Within rSCAN, Al2NP in P-6m2 is found to have a calculated lowest direct bandgap of 1.286 eV. LaBa2SbO6 in R-3 was studied in WC, where its calculated lowest direct bandgap equals 4.095 eV. Within HSE06@PBE, SnO2 in Fd-3m is found to have a calculated lowest direct bandgap of 3.507 eV. Experimentally, SnO2 (tetragonal, P42/mnm) has a band gap of 3.6 eV. Within GLLB-SC, TiCaO3 in P4mm (using the PbTiO3 cell parameters) is found to have a calculated lowest direct bandgap of 4.894 eV. In the lab, unstrained TiCaO3 (orthorhombic perovskite, Pnma) shows a smallest direct gap of 3.5 eV (Gamma-Gamma, approximate). Within HSE06@PBE, ordered Sn0.5Si0.5O2 in P2 is found to have a calculated lowest direct bandgap of 4.015 eV. Within HSE06@PBE, a 2D slab of ordered As2S1.5Se1.5 is found to have a calculated lowest direct bandgap of 1.649 eV. cubic perovskite HfCaO3 was studied in GW (G₀W₀@LDA), where its calculated lowest direct bandgap equals 5.887 eV. Within HSE06@PBE, ordered Cs0.6Na0.4Cl in P4/mmm is found to have a calculated lowest direct bandgap of 5.652 eV.